Calculated properties

With MACE-MPA-0 (machine-learned potential), we obtain for SrGaPO (P3m1) a minimum optical phonon frequency ω_min at the Γ point (imaginary modes negative) of 93.06 cm⁻¹.
Calculations on orthorhombic Al3Ir2Rh (Cmmm) (ε_biax = +2% in the (001) plane, all other strains zero) with r2SCAN yield a minimum optical phonon frequency ω_min at the Γ point (imaginary modes negative) of 103.6 cm⁻¹.
With HSE06, we obtain for tetragonal Ni2Si2Ta (I4/mmm) (in the unit cell of HfNi2Si2) a minimum optical phonon frequency ω_min at the Γ point (imaginary modes negative) of 82.26 cm⁻¹.
With r2SCAN, we obtain for orthorhombic Cr2Mn (Cmcm) a minimum optical phonon frequency ω_min at the Γ point (imaginary modes negative) of 138.2 cm⁻¹.